Calculated properties

At the rev-vdW-DF2 level, a sheet of Hf3TaSe8 (space group P2/m) (1 layer) shows a cleaving energy of 0.4 J/m^2.
At the r2SCAN+D3(BJ) level, a two-dimensional crystal of VSe₂H (space group R3m) (1 layer thick) shows a cleaving energy of 0.5 J/m^2.
At the rVV10 level, a sheet of VMn3Te8 (space group R-3m) (2 layers) shows a cleaving energy of 0.5 J/m^2.
According to r2SCAN+D3(BJ), a two-dimensional crystal of bismuth telluride (Bi₂Te₃) (space group Pnma) (layer count 2) has a cleaving energy of 0.4 J/m^2.
At the r2SCAN+D3(BJ) level, a two-dimensional crystal of HfSbSe₄ (space group C2/m) (layer count 2) shows a cleaving energy of 0.3 J/m^2.
At the r2SCAN+D3(BJ) level, a two-dimensional crystal of scandium oxybromide (ScOBr) (space group Pmmn) (1 layer thick) shows a cleaving energy of 0.2 J/m^2.
According to r2SCAN+rVV10, a sheet of Cu2MoSe4 (space group I-42m) (3 layers) has a cleaving energy of 0.4 J/m^2.
According to PET-MAD-S 1.6+D3(BJ) (machine-learned potential), a two-dimensional crystal of HfPtS₄ (space group C2/m) (layer count 2) has a cleaving energy of 0.4 J/m^2.
According to rVV10, a two-dimensional crystal of SnGeS₂Se₂ (space group P2₁/m) (layer count 2) has a cleaving energy of 0.4 J/m^2.
At the r2SCAN+D3(BJ) level, a two-dimensional crystal of HgHI (space group P1) (layer count 2) shows a cleaving energy of 0.1 J/m^2.
According to r2SCAN+D3(BJ), a two-dimensional crystal of Sb₂STe₂ (space group Pm) (1 layer thick) has a cleaving energy of 0.3 J/m^2.
At the SevenNet-l3i5+D3(BJ) (machine-learned potential) level, a two-dimensional crystal of Te₂Se (space group P6₃mc) (1 layer thick) shows a cleaving energy of 0.5 J/m^2.
At the r2SCAN+D3(BJ) level, a two-dimensional crystal of beta-tellurium monoiodide (1 layer thick) shows a cleaving energy of 0.2 J/m^2.
At the rev-vdW-DF2 level, a sheet of VSn2Se6 (space group R-3) (2 layers) (remark: doubtful) shows a cleaving energy of 0.3 J/m^2.
At the r2SCAN+D3(BJ) level, a sheet of Mo4S5Se2Te (space group Pm) (3 layers) shows a cleaving energy of 0.5 J/m^2.
According to HSE06+D3, a two-dimensional crystal of TlAu₃O₆ (space group C2/m) (layer count 2) has a cleaving energy of 0.5 J/m^2.
At the rVV10 level, a two-dimensional crystal of InPbClI₂ (space group Cmcm) (layer count 2) shows a cleaving energy of 0.5 J/m^2.
According to HSE06+D3, a two-dimensional crystal of MoSeTe (space group Pnnm) (1 layer thick) has a cleaving energy of 0.3 J/m^2.
According to HSE06+D3, a two-dimensional crystal of NaTaOCl₄ (space group C2/m) (layer count 2) (remark: doubtful: the cells may differ in a second way, such as a distortion that only some of them made, so their differences needn't come from the stated change) has a cleaving energy of 0.1 J/m^2.
At the r2SCAN+rVV10 level, a two-dimensional crystal of Ni₅GeS₂ (space group I4/mmm) (1 layer thick) shows a cleaving energy of 0.5 J/m^2.
At the r2SCAN+D3(BJ) level, a two-dimensional crystal of InGaSe₂ (space group C2/m) (1 layer thick) shows a cleaving energy of 0.3 J/m^2.
According to r2SCAN+D3(BJ), a two-dimensional crystal of HfSn₂S₆ (space group P3̄1m) (layer count 3) has a cleaving energy of 0.3 J/m^2.
According to rVV10, a two-dimensional crystal of WSTe (space group Pmma) (layer count 3) has a cleaving energy of 0.5 J/m^2.
According to PET-OMat-S+D3(BJ) (machine-learned potential), a sheet of ZrS3 (space group P21/m) (2 layers) has a cleaving energy of 0.4 J/m^2.